Simulation summary

Formula & Symmetry & System & Method & Remark & A$_{iso}$(²⁵Mg) [MHz] & Anisotropic ²⁵Mg hyperfine coupling constant b (A∥ = a + 2b) [MHz] \\
\hline
rock-salt MgO & - & Na$_{Mg}$-N$_{O}$, charge 0, spin 1, about C2v symmetry, nucleus: Mg with 5 O at 2.02 to 2.12 Å and 1 N at 2.22 Å, 2.22 Å from the atom with the most spin, mean of 4 alike & DD-PBE0 on HSE06 geometries & the isotropic part lacks core polarization & 1.62 & -0.52 \\
HfO2 & Pca21 & Mg on Hf's site next to a vacancy of O, charge -1, spin 1/2, on the O site with 3 Hf at a mean 2.10 Å, about C1 symmetry, nucleus: Mg with 6 O at 2.10 to 2.47 Å, part of the defect, 3.95 Å from the atom with the most spin & DD-PBE0 on HSE06 geometries & the electron may be partly the host's own; the isotropic part lacks core polarization & -13.4 & -0.92 \\
c-BN & - & Mg$_{B}$-C$_{B}$, charge +1, spin 1/2, about Cs symmetry, nucleus: Mg with 4 N at 1.83 to 1.85 Å, part of the defect, 1.85 Å from the atom with the most spin & DD-PBE0 on HSE06 geometries & the isotropic part lacks core polarization & 7.02 & -3.82 \\
α-Al$_{2}$O$_{3}$ & R$\bar{3}$c, #167 & Mg$_{Al}$-Ga$_{Al}$, charge +2, spin 3/2, about C1 symmetry, nucleus: Mg with 6 O at 1.89 to 2.22 Å, part of the defect, 3.25 Å from the atom with the most spin & PBEsol on HSE06 geometries & the isotropic part lacks core polarization & -0.12 & -0.06 \\
beta-Ga2O3 & C2/m & Mg on Ga's site next to Sn on Ga's site, charge +1, spin 1/2, on the Ga site with 6 O at a mean 2.00 Å and the Ga site with 6 O at a mean 2.00 Å, about C1 symmetry, nucleus: Mg with 6 O at 1.98 to 2.12 Å, part of the defect, 2.12 Å from the atom with the most spin & PBEsol on HSE06 geometries & the isotropic part lacks core polarization & 1.84 & -0.15 \\
wurtzite ZnO & - & Mg$_{Zn}$-Li$_{Zn}$, charge 0, spin 1/2, about Cs symmetry, nucleus: Mg with 4 O at 1.93 to 1.97 Å, part of the defect, 3.28 Å from the atom with the most spin & PBEsol on HSE06 geometries & another electronic state than HSE06's; the isotropic part lacks core polarization & 0.20 & -0.02 \\
zinc-blende GaP & F$\bar{4}$3m, #216 & V$_{P}$-Mg$_{Ga}$, charge +1, spin 1/2, about C3v symmetry, nucleus: Mg with 3 P at 2.46 Å, part of the defect, 3.95 Å from the atom with the most spin & DD-PBE0 on HSE06 geometries & this charge is never the stable one; the isotropic part lacks core polarization & -4.71 & -1.38 \\
4H-SiC & - & Mg$_{Si}$-B$_{Si}$, 4H polytype, charge +1, spin 1, on the quasi-cubic site of Si and the quasi-cubic site of Si, about C1 symmetry, nucleus: Mg with 4 C at 2.15 to 2.29 Å, part of the defect, 2.15 Å from the atom with the most spin & DD-PBE0 on HSE06 geometries & the isotropic part lacks core polarization & 12.0 & 1.26 \\
HfZrO4 & Pc & C on O's site next to Mg on Hf's site, polar orthorhombic phase, Hf and Zr in alternate (001) planes, charge -1, spin 1/2, on the O site with 2 Hf and 1 Zr at a mean 2.11 Å, about C1 symmetry, nucleus: Mg with 6 O at 1.96 to 2.44 Å and 1 C at 2.33 Å, part of the defect, 2.33 Å from the atom with the most spin & DD-PBE0 on HSE06 geometries & the isotropic part lacks core polarization & 2.40 & -0.46 \\
w-AlN & - & V$_{N}$-Mg$_{Al}$, charge -1, spin 1/2, about Cs symmetry, nucleus: Mg with 3 N at 2.03 to 2.07 Å, part of the defect, 3.0 Å from the atom with the most spin & r²SCAN on HSE06 geometries & the isotropic part lacks core polarization & 0.95 & -0.88 \\
cubic diamond (C) & - & Mg$_{C}$-Be$_{C}$, charge -1, spin 1/2, about Cs symmetry, nucleus: Mg with 1 Be at 1.91 Å and 8 C at 1.94 to 2.57 Å, part of the defect, 2.01 Å from the atom with the most spin & r²SCAN on HSE06 geometries & the isotropic part lacks core polarization & 8.06 & -3.40 \\